DFT results

TASK on r2SCAN geometries gives In-site-doped In2O3 (Ia-3) with [Nb]/([Nb] + [In]) = 1.56% (4.8×10²⁰ cm⁻³) (r2SCAN cell dimensions of the dopant-free crystal, periodic neutral dopants on 6-coordinate sites with O ligands, local point group 2, spin-orbit effects excluded) (remark: not checked against measurements) a Fermi level above the conduction band edge (undoped host with as many electrons in jellium) of 1.119 eV.
TASK on r2SCAN geometries predicts that α-Ga2O3 (R-3c) doped with Zr on 1.56% of the Ga sites (6.5×10²⁰ cm⁻³) (periodic charge-neutral doping, pristine r2SCAN lattice constants, SOC not included) (remark: not checked against measurements) has a Fermi level above the conduction band edge of 0.808 eV.
LAK on r2SCAN geometries gives substitutionally Al-doped MgZnO2 (Pmc21, 12.5% of Mg sites, 2.6×10²¹ cm⁻³) (atomically ordered alloy, neutral dopants on a regular lattice, r2SCAN cell of the dopant-free crystal, SOC off) (remark: not checked against measurements) a Fermi level above the conduction band edge of 1.547 eV.
HSE06 on r2SCAN geometries predicts that Al-site-doped AlAs (F-43m) with 3.4×10²⁰ Si atoms per cm³ (1.56% of that sublattice) (periodic charge-neutral doping, pristine r2SCAN lattice constants, SOC not included) (remark: not checked against measurements) has a Fermi level above the conduction band edge (undoped host with as many electrons in jellium) of 0.228 eV.
r²SCAN predicts that GaN (hexagonal, P63mc) with 6.25% Ti occupancy on the Ga site (2.7×10²¹ cm⁻³) (neutral dopant array, unrelaxed cell (undoped r2SCAN lattice), site symmetry m, SOC off) (remark: not checked against measurements; another form is close in energy, and other methods may prefer it; dopant states pin the Fermi level, so the carrier count is an estimate) has a Fermi level above the conduction band edge (undoped host with as many electrons in rigid bands) of 0.644 eV and a density of states at the Fermi level (undoped host with as many electrons in rigid bands) of 8e+20 per eV per cm³.
TASK on r2SCAN geometries predicts that H_O-doped TiO2 anatase (I41/amd) at 3.12% O-site occupancy (1.8×10^21 cm^-3) (periodic charge-neutral doping, pristine r2SCAN lattice constants, SOC not included) (remark: not checked against measurements) has a Fermi level above the conduction band edge (undoped host with as many electrons in jellium) of 0.435 eV.
LAK on r2SCAN geometries predicts that MgZnO2 (Pmc21) with Ce on 3.12% of the Zn sites (6.6×10²⁰ cm⁻³) (ordered alloy, periodic array of neutral dopants, at the undoped r2SCAN lattice, no spin-orbit coupling) (remark: not checked against measurements) has a Fermi level above the conduction band edge (undoped host with as many electrons in jellium) of 0.741 eV.
HSE06 on r2SCAN geometries gives Ce-substituted InGaZnO4 (R3m, 11.1% of the Zn sublattice, 1.4×10²¹ cm⁻³) (crystal with separate Ga and Zn layers, neutral dopants in a periodic supercell, undoped r2SCAN lattice parameters, without SOC) (remark: not checked against measurements) a Fermi level above the conduction band edge (undoped host with as many electrons in rigid bands) of 1.329 eV and a density of states at the Fermi level (undoped host with as many electrons in rigid bands) of 2e+21 per eV per cm³.
TASK on r2SCAN geometries predicts that In-site-doped In2O3 (Ia-3) with [Ti]/([Ti] + [In]) = 1.56% (4.8×10²⁰ cm⁻³) (r2SCAN cell dimensions of the dopant-free crystal, periodic neutral dopants on 6-coordinate sites with O ligands, local point group 2, spin-orbit effects excluded) (remark: not checked against measurements; another form is close in energy, and other methods may prefer it) has a Fermi level above the conduction band edge (undoped host with as many electrons in jellium) of 0.761 eV.
HSE06 on r2SCAN geometries gives As-site-doped AlAs (F-43m) with 3.4×10²⁰ Te atoms per cm³ (1.56% of that sublattice) (periodic charge-neutral doping, pristine r2SCAN lattice constants, SOC not included) (remark: not checked against measurements) a Fermi level above the conduction band edge of 0.221 eV.
r²SCAN gives BP:Si (F-43m, [Si] = 2.7×10²¹ cm⁻³, 6.25% of the B sublattice) (periodic charge-neutral doping, pristine r2SCAN lattice constants, SOC not included) (remark: not checked against measurements; the Fermi level is uncertain) a Fermi level above the conduction band edge of 0.472 eV.
TASK on r2SCAN geometries gives α-Ga2O3 (R-3c) doped with Cl on 1.04% of the O sites (6.5×10²⁰ cm⁻³) (periodic charge-neutral doping, pristine r2SCAN lattice constants, SOC not included) (remark: not checked against measurements) a Fermi level above the conduction band edge (undoped host with as many electrons in jellium) of 0.825 eV.